{"compound": "MgCaSb2(100) surface", "space_group": "Pmmn", "system": "10.9 Å film", "method": "PBEsol", "surface energy per unit area [J/m^2]": 0.83}
{"compound": "Co2AgCu3Ca4O4S4", "space_group": "C222", "method": "BEEF-vdW", "remark": "doubtful: it includes the strain energy of another functional's geometry", "ΔH_mix relative to Ca2Cu2CoO2S2 (I4/mmm) and Ca2Ag2CoO2S2 (I4/mmm) [meV atom⁻¹]": 16.92}
{"compound": "La2PdAs", "space_group": "Cmcm", "system": "(001) surface, 6.5 Å film", "method": "HSE06", "work function φ [eV]": 2.93}
{"compound": "LaRb2CsF6(010) surface", "space_group": "C2/m", "system": "14.0 Å film", "method": "r2SCAN", "CBM depth below vacuum [eV]": 1.17}